Calculated properties

r2SCAN meta-GGA gives the point defect As_O in monoclinic zirconium oxide [P21/c] (on the O site with 3 Zr neighbours at a mean 2.09 Å, net spin 1 μB at charge +6 and 0 μB at charge +5, in a metastable form at charge +5) (remark: it has rearranged away from the named sites; one charge is never the lowest (negative U); an unsure charge correction; such values missed their lab check) an effective phonon energy (charge +6, along the +6/+5 configuration coordinate) of 25 meV, a relaxation energy (charge +5, from the geometry of charge +6) of 1.41 eV, a Huang Rhys factor (charge +5, from the geometry of charge +6) of 44, an effective phonon energy (charge +5, along the +6/+5 configuration coordinate) of 28 meV and an emission width at 0 K (electron capture at charge +6) of 0.55 eV.
HSE06 hybrid DFT gives Lu_Hf-Lu_Hf in monoclinic hafnium dioxide [P21/c] (net spin 1 μB at charge -1 and 0 μB at charge -2, in a metastable form at charge -1) (remark: one charge is never the lowest (negative U); the pair isn't bound at some charges; such values missed their lab check) an effective phonon energy (charge -1, along the -1/-2 configuration coordinate) of 23 meV, a relaxation energy (charge -2, from the geometry of charge -1) of 1.26 eV, a Huang Rhys factor (charge -2, from the geometry of charge -1) of 39, an effective phonon energy (charge -2, along the -1/-2 configuration coordinate) of 27 meV and an emission width at 0 K (electron capture at charge -1) of 0.53 eV.